When Y4HfN5 (I4/m) is calculated with PET-MAD-S 1.6 (machine-learned potential), the bulk modulus is 166 GPa.
We ran r2SCAN on orthorhombic Al$_4$B$_3$P$_7$ (Imm2) and found that its formation energy is -0.42 eV per atom.
We ran vdW-DF3-opt2 on Nb4Sn3 (I4/mmm) (remark: doubtful: it includes the strain energy of another functional's geometry) and found that its formation energy is -0.12 eV per atom.
When monoclinic BaO$_6$ (C2/c) (shear strain of +3.6% between the [001] and [010] directions) is calculated with PBEsol, the density of states within about 0.4 eV of the Fermi level is 0.730 states/eV per atom, the energy relative to the unstrained cell is 0.996 meV/atom and the shear stress is 0.655 GPa.
We ran HSE06 on ZrTi3Co2Ni2Ge4 (Pm) (at 4.5 GPa) and found that its density of states within about 0.4 eV of the Fermi level is 0.438 states/eV per atom.
We ran HSE06 on tetragonal PdIn$_5$ (P4/mmm) (+1.5% [110] uniaxial strain, lateral dimensions fixed) and found that its computed band gap is 0.00 eV.
When rhombohedral La$_2$GeBr$_2$ (R$\bar{3}$m) is calculated with rVV10, the lowest optical phonon at the zone centre (negative if imaginary) is 64.63 cm⁻¹.
When tetragonal SrLiSeF (P4/nmm) is calculated with PET-MAD-S 1.6 (machine-learned potential), the volume is 19.2 Å³ per atom.
When NpRu2Si2 (I4/mmm) is calculated with HSE06, the net magnetic moment is 0.78 μB per atom.
When trigonal Rh$_2$In$_2$Sn (P$\bar{3}$m1) is calculated with HSE06, the volume is 19.0 Å³ per atom.
When hexagonal AsSeBr (P6$_3$mc) is calculated with PET-OMAD-S+D3(BJ) (machine-learned potential), the volume is 23.7 Å³ per atom.
We ran PBEsol on tetragonal InAsS$_4$ (I$\bar{4}$) and found that its bulk modulus is 18 GPa.
When tetragonal Li$_2$CN$_2$ (I4/mmm) (+1% (001) biaxial strain) is calculated with r2SCAN, the mean electron effective mass is 0.75 electron masses.
When monoclinic ordered Ge$_{0.2}$Si$_{0.8}$C (Cm) is calculated with GFN1-xTB (tight binding), the computed band gap is 2.03 eV.
When MoWB4 (R-3m) (R-3m order with 14% unlike pairs) is calculated with LAK, the density of states within about 0.4 eV of the Fermi level is 0.273 states/eV per atom.
When tetragonal ordered In$_{0.5}$Al$_{0.5}$BN$_2$ (I$\bar{4}$2m) is calculated with MACE-MPA-0 (machine-learned potential) (remark: without LO-TO splitting), the highest zone-center phonon frequency is 870 cm⁻¹.
We ran v2-sregTM on orthorhombic Pd$_5$AuCu$_8$ (Amm2) (at a pressure of 5 GPa) and found that its density of states within about 0.4 eV of the Fermi level is 0.405 states/eV per atom.
We ran LDA on orthorhombic CoRhPtNi (Pmmm) and found that its net magnetic moment is 0.85 μB per atom.
When monoclinic ScCoTiSi$_2$ (C2/m) (+2% (100) biaxial strain) is calculated with r2SCAN, the volume is 15.2 Å³ per atom.
We ran TM on rhombohedral ordered Ga$_{0.2}$Al$_{0.8}$P$_{0.8}$As$_{0.2}$ (R3m) and found that its onset of strong absorption (10 per μm) is 3.261 eV, its reflectance at 589 nm is 29.16 %, its refractive index at 589 nm is 3.348, its extinction coefficient at 589 nm is 0.004, its refractive index at 193 nm is 1.357 and its extinction coefficient at 193 nm is 2.860.
We ran HSE06 on tetragonal MgInAlTe$_4$ (I$\bar{4}$) and found that its volume is 34.1 Å³ per atom.
We ran PBEsol on Mg2TaO3 (C2/m) (remark: doubtful: it relaxed to a cell whose proportions differ from the given one's by over 8%) and found that its density of states within about 0.4 eV of the Fermi level is 0.314 states/eV per atom.
When C2H6Cl2SO (P21) (at 2 GPa) is calculated with rVV10, the lowest optical phonon at the zone centre (negative if imaginary) is 46.89 cm⁻¹.
When tetragonal YbGa$_2$Al$_2$ (I4/mmm) is calculated with r2SCAN (remark: doubtful: two programs disagree under PBEsol), the lattice constant a is 4.190 Å and the lattice constant c is 10.90 Å.